DFT results

We ran DFT (PBEsol) on ZrGeTiSiO8 (I-4m2, tetragonal) (under 10 GPa pressure) and found that its hole conductivity effective mass (directional harmonic mean) is 6.357 m_0. We ran revPBE on ScBiO2Se (I4mm, tetragonal) and found that its hole conductivity effective mass (directional harmonic mean) is 0.458 m_0. We ran r2SCAN+D3(BJ) on Hf2ZrTiO8 (I-4, tetragonal) and found that its hole conductivity effective mass (directional harmonic mean) is 1.670 m_0. When SnGe4STe4 (R3m) (-0.75% biaxial strain in the (11-20) plane) is calculated with DFT (PBE) (remark: doubtful), the hole conductivity effective mass (directional harmonic mean) is 0.101 m_0. We ran DFT (PBE) on Pb2TiHfO6 (Pmm2, orthorhombic) (remark: doubtful) and found that its hole conductivity effective mass (directional harmonic mean) is 0.504 m_0. We ran DFT-LDA on Ge4SSe3 (Pm, monoclinic) and found that its hole conductivity effective mass (directional harmonic mean) is 0.354 m_0. We ran PBE+D3(BJ) on WMo3S8 (Pmm2, orthorhombic) ((010) in-plane biaxial strain of +1%) and found that its hole conductivity effective mass (directional harmonic mean) is 0.660 m_0, its energy difference ΔE with respect to the unstrained lattice is 3.034 meV atom⁻¹ and its mean biaxial stress (tension positive) is 2.870 GPa. When MoSeTe (P-6m2, hexagonal) is calculated with rev-vdW-DF2 (remark: doubtful), the hole conductivity effective mass (directional harmonic mean) is 0.919 m_0.